Relaxed structures from a DFT study of the aqueous cleavage of the Ge-F bond of Ge(OH)3-F by F⁻; 3 further explicit waters

They can include metastable forms and fragments. Learned potentials proposed many of the starting structures.

The reactants' complex (2 F, 1 Ge, 9 H and 6 O atoms, charge -1, singlet), relaxed in B3LYP-D4 in a continuum of water:
18
pbc="F F F"
O 1.514 0.499 1.099
Ge 1.686 -0.478 -0.349
O 1.474 -2.21 -0.121
O 0.802 0.095 -1.76
F 3.409 -0.394 -0.743
F -0.671 1.769 1.133
O -0.988 -2.635 0.841
O -2.181 -0.23 0.436
O -0.277 2.51 -1.312
H 0.64 1.015 1.13
H 0.568 -2.411 0.252
H 0.448 1.023 -1.642
H -0.981 -2.791 1.798
H -1.431 -1.752 0.725
H -2.306 -0.125 -0.519
H -1.616 0.548 0.707
H 0.363 3.237 -1.33
H -0.452 2.332 -0.344

The products' complex (2 F, 1 Ge, 9 H and 6 O atoms, charge -1, singlet), relaxed in B3LYP-D4 in a continuum of water:
18
pbc="F F F"
O -0.796 1.777 -0.207
Ge -1.415 0.585 0.931
O -2.624 -0.448 0.177
O -0.208 -0.252 1.891
F 2.051 -0.309 0.756
F -2.398 1.461 2.115
O 1.17 -1.19 -1.524
O 1.829 2.191 0.141
O -1.349 -2.196 -1.404
H 1.172 -0.422 -2.114
H -2.188 -1.124 -0.418
H 0.705 -0.284 1.448
H 0.167 2 -0.05
H 1.525 -0.851 -0.655
H 2.015 1.247 0.414
H 2.044 2.731 0.916
H -0.417 -1.849 -1.434
H -1.281 -3.067 -0.985

An intermediate (2 F, 1 Ge, 9 H and 6 O atoms, charge -1, singlet), relaxed in B3LYP-D4 in a continuum of water:
18
pbc="F F F"
O -1.456 -2.329 -1.796
Ge -1.041 -1.13 -0.525
O 0.098 -1.566 0.807
O -1.714 0.545 -0.595
F -2.492 -1.713 0.47
F 0.413 -0.529 -1.522
O 2.832 0.461 -0.626
O -0.239 2.52 0.649
O 1.466 0.658 1.851
H -0.822 -2.262 -2.528
H -0.4 -1.983 1.529
H -2.583 0.563 -0.162
H 2.027 0.097 -1.046
H 2.537 0.593 0.301
H -0.762 1.844 0.153
H 0.249 3.005 -0.033
H 0.893 1.382 1.508
H 0.994 -0.156 1.565
